- HCl adsorbed on Cl-precovered (9.1 nm⁻²) Si-terminated NbSi2(10-12), 1.53 nm² of surface per periodic cell: rev-vdW-DF2 (remark: the surface itself rearranges; the layer rearranges into a lower form than its reference; the search may have missed a lower arrangement of the layer; may include a further rebuilding of the surface) Cl–H bond length in the adsorbate 1.30 angstrom